1. SrPtSb in P-6m2: PBEsol with spin–orbit coupling ħω_p 4.7 eV, Fermi-surface rms of the electron group velocity 0.67 ×10⁶ m/s, electron–phonon coupling-weighted log-average phonon energy ħω_log 7.9 meV, coupling-weighted RMS phonon energy 10 meV, EPC constant λ × second moment of the phonon energy ⟨ω²⟩ 54 meV², median phonon energy weighted by α²F(ω)/ω 7.0 meV
2. Cu2MgSc3 in P4/mmm: r²SCAN ħω_p 4.2 eV, Fermi-surface rms of the electron group velocity 0.46 ×10⁶ m/s, total DOS at the Fermi level (both spins) 0.60 per eV per atom, dimensionless electron–phonon coupling (EPC) strength λ 0.53, electron-phonon coupling parameter for transport 0.66, phonon energy at which the cumulative transport electron-phonon coupling reaches half its total 6.7 meV
3. MoHfAs in P-62m: PBEsol with spin–orbit coupling ħω_p,a 1.6 eV, Drude plasma energy ħω_p in the c direction 3.1 eV
4. GaSmSb2 in C222_1: r²SCAN ħω_p 3.3 eV, Fermi-surface rms of the electron group velocity 0.77 ×10⁶ m/s, electron–phonon coupling-weighted log-average phonon energy ħω_log 11 meV, coupling-weighted RMS phonon energy 13 meV, EPC constant λ × second moment of the phonon energy ⟨ω²⟩ 50 meV², median phonon energy weighted by α²F(ω)/ω 12 meV
5. BiPtTe in P213: PBEsol with spin–orbit coupling ħω_p 3.7 eV, Fermi-surface rms of the electron group velocity 0.50 ×10⁶ m/s, electron–phonon coupling-weighted log-average phonon energy ħω_log 8.0 meV, coupling-weighted RMS phonon energy 10 meV, EPC constant λ × second moment of the phonon energy ⟨ω²⟩ 62 meV², median phonon energy weighted by α²F(ω)/ω 7.4 meV
6. GaRh4MgSc2 in P4/mmm: r²SCAN ħω_p 4.4 eV, Fermi-surface rms of the electron group velocity 0.61 ×10⁶ m/s, total DOS at the Fermi level (both spins) 0.31 per eV per atom, dimensionless electron–phonon coupling (EPC) strength λ 0.13, electron-phonon coupling parameter for transport 0.14, phonon energy at which the cumulative transport electron-phonon coupling reaches half its total 18 meV
7. antiperovskite InLu3N: r²SCAN ħω_p 3.4 eV, Fermi-surface rms of the electron group velocity 0.49 ×10⁶ m/s, electron–phonon coupling-weighted log-average phonon energy ħω_log 17 meV, coupling-weighted RMS phonon energy 26 meV, EPC constant λ × second moment of the phonon energy ⟨ω²⟩ 150 meV², median phonon energy weighted by α²F(ω)/ω 15 meV
8. PaPt3 in P63/mmc: r²SCAN ħω_p,a 3.6 eV, Drude plasma energy ħω_p in the c direction 3.0 eV
9. Sn2Nb in Fddd: r²SCAN ħω_p 3.3 eV, Fermi-surface rms of the electron group velocity 0.42 ×10⁶ m/s, total DOS at the Fermi level (both spins) 0.52 per eV per atom, dimensionless electron–phonon coupling (EPC) strength λ 1.37, electron-phonon coupling parameter for transport 1.44, phonon energy at which the cumulative transport electron-phonon coupling reaches half its total 4.6 meV
10. Zr4Sb2AsP in P-3m1: r²SCAN ħω_p,a 2.6 eV, Drude plasma energy ħω_p in the c direction 2.0 eV
11. Pt2Te3 in R-3m: r²SCAN ħω_p 3.2 eV, Fermi-surface rms of the electron group velocity 0.60 ×10⁶ m/s, total DOS at the Fermi level (both spins) 0.27 per eV per atom, dimensionless electron–phonon coupling (EPC) strength λ 0.26, electron-phonon coupling parameter for transport 0.24, phonon energy at which the cumulative transport electron-phonon coupling reaches half its total 12 meV
12. Al2Pd5U in I4/mmm: GGA-PBEsol spin-resolved plasma frequency (majority channel) 1.9 eV, density of states at the Fermi energy in the majority spin channel 1.20 per eV per atom, electron-phonon coupling strength in the majority-spin channel 0.30, majority-spin transport electron-phonon coupling constant 0.37, ωp for minority-spin electrons 2.7 eV, minority-spin DOS at EF 0.12 per eV per atom